Simulation summary

formula	space group	system	functional	remark	result
Ca2HfTiO6	P21/c	holes	r²SCAN + SOC	-	600 K Seebeck coefficient when doped to 1e+18 carriers per cubic centimeter 804 uV/K; 600 K Seebeck coefficient when doped to 1e+19 carriers per cubic centimeter 606 uV/K; 600 K Seebeck coefficient when doped to 1e+20 carriers per cubic centimeter 411 uV/K; 600 K Seebeck coefficient when doped to 1e+21 carriers per cubic centimeter 234 uV/K
BaSr2O3	P-3m1	electrons	r²SCAN + SOC	-	600 K Seebeck coefficient when doped to 1e+18 carriers per cubic centimeter -616 uV/K; 600 K Seebeck coefficient when doped to 1e+19 carriers per cubic centimeter -418 uV/K; 600 K Seebeck coefficient when doped to 1e+20 carriers per cubic centimeter -226 uV/K; 600 K Seebeck coefficient when doped to 1e+21 carriers per cubic centimeter -74 uV/K
KPt2S3	R-3m	p-type conduction	r²SCAN + SOC	The undoped crystal's own electrons and holes change the coefficient by 10 μV/K or more up to 10¹⁸ per cm³ at 900 K, and the second set's often at heavier doping and lower temperature too. Those values hang on the gap, and on giving electrons and holes the same relaxation time. r2SCAN usually makes a gap too narrow. HSE06 gives these bands a gap of 2.03 eV	600 K Seebeck coefficient when doped to 1e+18 carriers per cubic centimeter 739 uV/K; 600 K Seebeck coefficient when doped to 1e+19 carriers per cubic centimeter 540 uV/K; 600 K Seebeck coefficient when doped to 1e+20 carriers per cubic centimeter 342 uV/K; 600 K Seebeck coefficient when doped to 1e+21 carriers per cubic centimeter 142 uV/K
Ba2Cu2S5Th	C2/m	electron transport	HSE06 + SOC	-	600 K Seebeck coefficient when doped to 1e+18 carriers per cubic centimeter -525 uV/K; 600 K Seebeck coefficient when doped to 1e+19 carriers per cubic centimeter -329 uV/K; 600 K Seebeck coefficient when doped to 1e+20 carriers per cubic centimeter -150 uV/K; 600 K Seebeck coefficient when doped to 1e+21 carriers per cubic centimeter -34 uV/K
ordered Mg0.25Zn0.75Se	I-42m	electron transport	HSE06 + SOC	-	600 K Seebeck coefficient when doped to 1e+18 carriers per cubic centimeter -346 uV/K; 600 K Seebeck coefficient when doped to 1e+19 carriers per cubic centimeter -163 uV/K; 600 K Seebeck coefficient when doped to 1e+20 carriers per cubic centimeter -49 uV/K
α-AlH4Na	-	electron transport	HSE06 + SOC	-	600 K Seebeck coefficient when doped to 1e+18 carriers per cubic centimeter -656 uV/K; 600 K Seebeck coefficient when doped to 1e+19 carriers per cubic centimeter -460 uV/K; 600 K Seebeck coefficient when doped to 1e+20 carriers per cubic centimeter -279 uV/K; 600 K Seebeck coefficient when doped to 1e+21 carriers per cubic centimeter -137 uV/K
Au2CuInO6	C2/c	p-type conduction	HSE06 + SOC	-	600 K Seebeck coefficient when doped to 1e+18 carriers per cubic centimeter 789 uV/K; 600 K Seebeck coefficient when doped to 1e+19 carriers per cubic centimeter 591 uV/K; 600 K Seebeck coefficient when doped to 1e+20 carriers per cubic centimeter 392 uV/K; 600 K Seebeck coefficient when doped to 1e+21 carriers per cubic centimeter 193 uV/K
Cs2F6Hf	P-3m1	electron transport	HSE06 + SOC	-	600 K Seebeck coefficient when doped to 1e+18 carriers per cubic centimeter -506 uV/K; 600 K Seebeck coefficient when doped to 1e+19 carriers per cubic centimeter -310 uV/K; 600 K Seebeck coefficient when doped to 1e+20 carriers per cubic centimeter -134 uV/K; 600 K Seebeck coefficient when doped to 1e+21 carriers per cubic centimeter -54 uV/K
B4La2O9	P-1	p-type conduction	HSE06 + SOC	The holes are so heavy that they may hop rather than move in bands, which the calculation assumes	600 K Seebeck coefficient when doped to 1e+18 carriers per cubic centimeter 788 uV/K; 600 K Seebeck coefficient when doped to 1e+19 carriers per cubic centimeter 590 uV/K; 600 K Seebeck coefficient when doped to 1e+20 carriers per cubic centimeter 391 uV/K; 600 K Seebeck coefficient when doped to 1e+21 carriers per cubic centimeter 192 uV/K
YOF	Fddd	holes	r²SCAN + SOC	-	600 K Seebeck coefficient when doped to 1e+18 carriers per cubic centimeter 802 uV/K; 600 K Seebeck coefficient when doped to 1e+19 carriers per cubic centimeter 604 uV/K; 600 K Seebeck coefficient when doped to 1e+20 carriers per cubic centimeter 407 uV/K; 600 K Seebeck coefficient when doped to 1e+21 carriers per cubic centimeter 215 uV/K
monoclinic InVO4	C2/m	holes	HSE06 + SOC	-	600 K Seebeck coefficient when doped to 1e+18 carriers per cubic centimeter 751 uV/K; 600 K Seebeck coefficient when doped to 1e+19 carriers per cubic centimeter 552 uV/K; 600 K Seebeck coefficient when doped to 1e+20 carriers per cubic centimeter 355 uV/K; 600 K Seebeck coefficient when doped to 1e+21 carriers per cubic centimeter 171 uV/K
Dy2O2Te	I4/mmm	electron transport	HSE06	-	600 K Seebeck coefficient when doped to 1e+18 carriers per cubic centimeter -675 uV/K; 600 K Seebeck coefficient when doped to 1e+19 carriers per cubic centimeter -477 uV/K; 600 K Seebeck coefficient when doped to 1e+20 carriers per cubic centimeter -278 uV/K; 600 K Seebeck coefficient when doped to 1e+21 carriers per cubic centimeter -85 uV/K
half-Heusler BiCuMg	-	p-type conduction	r²SCAN + SOC	The undoped crystal's own electrons and holes change the coefficient by 10 μV/K or more up to 10²¹ per cm³ at 300 K, up to 10²¹ at 600 K and up to 10²¹ at 900 K, and the second set's often at heavier doping and lower temperature too. Those values, of which some even have their sign reversed, hang on the overlap, and on giving electrons and holes the same relaxation time. r2SCAN can close a real gap. HSE06 gives these bands no gap	600 K Seebeck coefficient when doped to 1e+18 carriers per cubic centimeter -7 uV/K; 600 K Seebeck coefficient when doped to 1e+19 carriers per cubic centimeter -7 uV/K; 600 K Seebeck coefficient when doped to 1e+20 carriers per cubic centimeter -6 uV/K; 600 K Seebeck coefficient when doped to 1e+21 carriers per cubic centimeter -1 uV/K
Sr6TeSe2S3	C2/m	electrons	r²SCAN + SOC	-	600 K Seebeck coefficient when doped to 1e+18 carriers per cubic centimeter -583 uV/K; 600 K Seebeck coefficient when doped to 1e+19 carriers per cubic centimeter -386 uV/K; 600 K Seebeck coefficient when doped to 1e+20 carriers per cubic centimeter -197 uV/K; 600 K Seebeck coefficient when doped to 1e+21 carriers per cubic centimeter -56 uV/K
AgInSnS4	Imma	electrons	r²SCAN + SOC	The undoped crystal's own electrons and holes change the coefficient by 10 μV/K or more up to 10¹⁸ per cm³ at 900 K, and the second set's often at heavier doping and lower temperature too. Those values hang on the gap, and on giving electrons and holes the same relaxation time. r2SCAN usually makes a gap too narrow. HSE06 gives these bands a gap of 1.45 eV	600 K Seebeck coefficient when doped to 1e+18 carriers per cubic centimeter -375 uV/K; 600 K Seebeck coefficient when doped to 1e+19 carriers per cubic centimeter -194 uV/K; 600 K Seebeck coefficient when doped to 1e+20 carriers per cubic centimeter -97 uV/K
Ba6Nb2O11	P1	p-type conduction	HSE06 + SOC	The holes are so heavy that they may hop rather than move in bands, which the calculation assumes	600 K Seebeck coefficient when doped to 1e+18 carriers per cubic centimeter 766 uV/K; 600 K Seebeck coefficient when doped to 1e+19 carriers per cubic centimeter 568 uV/K; 600 K Seebeck coefficient when doped to 1e+20 carriers per cubic centimeter 369 uV/K; 600 K Seebeck coefficient when doped to 1e+21 carriers per cubic centimeter 162 uV/K
O6Sc3Y	P21/m	p-type conduction	r²SCAN + SOC	-	600 K Seebeck coefficient when doped to 1e+18 carriers per cubic centimeter 646 uV/K; 600 K Seebeck coefficient when doped to 1e+19 carriers per cubic centimeter 448 uV/K; 600 K Seebeck coefficient when doped to 1e+20 carriers per cubic centimeter 252 uV/K; 600 K Seebeck coefficient when doped to 1e+21 carriers per cubic centimeter 73 uV/K
Ca4MgSe5	R-3m	electron transport	HSE06 + SOC	-	600 K Seebeck coefficient when doped to 1e+18 carriers per cubic centimeter -582 uV/K; 600 K Seebeck coefficient when doped to 1e+19 carriers per cubic centimeter -384 uV/K; 600 K Seebeck coefficient when doped to 1e+20 carriers per cubic centimeter -194 uV/K; 600 K Seebeck coefficient when doped to 1e+21 carriers per cubic centimeter -51 uV/K
InGeTe3	P-31m	electrons	r²SCAN + SOC	The undoped crystal's own electrons and holes change the coefficient by 10 μV/K or more up to 10¹⁸ per cm³ at 600 K and up to 10¹⁹ at 900 K, and the second set's often at heavier doping and lower temperature too. Those values hang on the gap, and on giving electrons and holes the same relaxation time. r2SCAN usually makes a gap too narrow. HSE06 gives these bands a gap of 0.78 eV	600 K Seebeck coefficient when doped to 1e+18 carriers per cubic centimeter -516 uV/K; 600 K Seebeck coefficient when doped to 1e+19 carriers per cubic centimeter -381 uV/K; 600 K Seebeck coefficient when doped to 1e+20 carriers per cubic centimeter -199 uV/K; 600 K Seebeck coefficient when doped to 1e+21 carriers per cubic centimeter -59 uV/K
Zn2InAsO6	C2/c	electrons	r²SCAN + SOC	-	600 K Seebeck coefficient when doped to 1e+18 carriers per cubic centimeter -401 uV/K; 600 K Seebeck coefficient when doped to 1e+19 carriers per cubic centimeter -211 uV/K; 600 K Seebeck coefficient when doped to 1e+20 carriers per cubic centimeter -70 uV/K
SrZr(AsO4)2	C2/m	holes	HSE06 + SOC	-	600 K Seebeck coefficient when doped to 1e+18 carriers per cubic centimeter 800 uV/K; 600 K Seebeck coefficient when doped to 1e+19 carriers per cubic centimeter 601 uV/K; 600 K Seebeck coefficient when doped to 1e+20 carriers per cubic centimeter 403 uV/K; 600 K Seebeck coefficient when doped to 1e+21 carriers per cubic centimeter 202 uV/K
TlVO2(SO4)·3H2O	P21	electrons	r²SCAN + SOC	The electrons are so heavy that they may hop rather than move in bands, which the calculation assumes	600 K Seebeck coefficient when doped to 1e+18 carriers per cubic centimeter -788 uV/K; 600 K Seebeck coefficient when doped to 1e+19 carriers per cubic centimeter -590 uV/K; 600 K Seebeck coefficient when doped to 1e+20 carriers per cubic centimeter -391 uV/K; 600 K Seebeck coefficient when doped to 1e+21 carriers per cubic centimeter -188 uV/K
Sr3B2N4	Pm-3m	electrons	r²SCAN + SOC	-	600 K Seebeck coefficient when doped to 1e+18 carriers per cubic centimeter -465 uV/K; 600 K Seebeck coefficient when doped to 1e+19 carriers per cubic centimeter -270 uV/K; 600 K Seebeck coefficient when doped to 1e+20 carriers per cubic centimeter -104 uV/K
Ag2S3Si	P21/c	electron transport	HSE06 + SOC	-	600 K Seebeck coefficient when doped to 1e+18 carriers per cubic centimeter -417 uV/K; 600 K Seebeck coefficient when doped to 1e+19 carriers per cubic centimeter -226 uV/K; 600 K Seebeck coefficient when doped to 1e+20 carriers per cubic centimeter -78 uV/K